| Compound | Space group | Method | Remark | Highest optical phonon frequency at Γ [cm-1] |
|---|---|---|---|---|
| ZrHfS3Te | P3m1 | rVV10 | without LO-TO splitting | 311 |
| TiRu₂MoN₄ | #156 | PET-OMat-S (machine-learned potential) | without LO-TO splitting | 622 |